Co₂Sc₅ (#15), (312) surface plane, NSP calculation by r2SCAN -> surface formation energy 1.38 J/m2
9R-MnBaO₃, (011̄2) surface plane by r2SCAN+U -> surface formation energy 1.08 J/m2
Bi₂Tl₃K₃ (#63), (170) surface plane by r2SCAN (remark: perhaps lowered by a distortion) -> surface formation energy 0.20 J/m2
Mg₂Te₃O₈ (#15), (001) surface plane by r2SCAN -> surface formation energy 0.49 J/m2
Mg2HgTe3 (Cc), (101) surface by r2SCAN -> surface formation energy 0.30 J/m2
Zn₄CdSe₄S (#44), (100) surface plane by r2SCAN -> surface formation energy 0.42 J/m2
BaNi2F6 (Pnma), (201) surface by r2SCAN+U -> surface formation energy 0.57 J/m2
Cu2TeS2 (C2/m), (11-1) surface by r2SCAN+rVV10 (remark: perhaps lowered by a distortion) -> surface formation energy 0.09 J/m2
ZnIrHf (#63), (041) surface plane by r2SCAN -> surface formation energy 1.99 J/m2
MnSr₂SbO₆ (#87), (112) surface plane by r2SCAN -> surface formation energy 1.26 J/m2
TaRu2 (Pnma), (001) surface by r2SCAN+rVV10 -> surface formation energy 3.25 J/m2
BiSr₂RbO₅ (#71), (011) surface plane by r2SCAN -> surface formation energy 0.67 J/m2
WC-type VN, (112̄2) surface plane by r2SCAN -> surface formation energy 3.36 J/m2
AgSbTe2 (R-3m), (01-12) surface by r2SCAN -> surface formation energy 0.23 J/m2
Al₄BaO₇ (#15), (311̄) surface plane by r2SCAN -> surface formation energy 1.23 J/m2
MoCa₃O₆ (#14), (010) surface plane by r2SCAN -> surface formation energy 1.04 J/m2